First-principles data

Ge$_2$SiN$_4$ (No. 74) (biaxial ε$_∥$ = -2.25%, (001) plane) was studied in DFT (r2SCAN), where its softest optical mode frequency at q = 0 (negative if unstable) equals 173.9 cm^-1, its mean phonon thermal conductivity κ$_{ph}$ at a temperature of 300 K equals 69.33 W/m-K and its lattice thermal conductivity (κ$_{xx}$ + κ$_{yy}$ + κ$_{zz}$)/3 at 300 K with one isotope per element equals 75.06 W/m-K.
Measurements on YMn2Si2 (phase not stated) find an ordered moment of 1.8 μB (for Mn, 80 K, approximate, common to the compound series, neutron diffraction). YMn2Si2 (Fmmm) was studied in DFT (r2SCAN), where its DOS near E$_F$ (about ±0.4 eV) equals 0.536 states/eV per atom, its spin polarization near the Fermi level equals -25.12 % and its highest spin magnetic moment among all atomic sites equals 2.450 μB.